First-principles data

With RPBE//rev-vdW-DF2, we obtain for cyclo[CH2CH2CH2CH2CH]_ads → cyclo[CH2CH2CH2CHCH]_ads + H_ads at the rhodium (100) surface an activation barrier from the adsorbed reactant of 0.30 eV. With rev-vdW-DF2, we obtain for oxygen loss from adsorbed HCOOH (HCOOH* → CHOH* + O*) on the Ir(111) slab carrying 1.9 preadsorbed C5H4Me groups per nm² (lateral cell area: 1.61 nm²) (remark: this method missed its lab check on clean surfaces' barriers) an activation barrier from the adsorbed reactant of 0.73 eV and a reverse activation barrier from the separately adsorbed products of 0.58 eV. With r2SCAN+rVV10//rev-vdW-DF2, we obtain for the reaction N2O* → NO* + N* on Ru(0001) precovered with 1.9 chd per nm² (1.59 nm² cell, chd: 1,3-cyclohexadiene) (remark: the same calculation in rev-vdW-DF2 missed its lab check on clean surfaces' barriers) an activation barrier from the adsorbed reactant of 0.30 eV, a reverse activation barrier from the separately adsorbed products of 2.18 eV and an energy of the transition state relative to the gas-phase reactant of -1.53 eV. With optB88-vdW//rev-vdW-DF2, we obtain for the reaction MoHCp(CO)3* → MoH(CO)3* + (Cp)* on Mo(110) precovered with 9.1 CO per nm² (lateral cell area: 1.75 nm²) (remark: the same calculation in rev-vdW-DF2 missed its lab check on clean surfaces' barriers; only an estimate, as no saddle converged) an activation barrier from the adsorbed reactant of 5.14 eV and an energy of the transition state relative to the gas-phase reactant of 1.16 eV.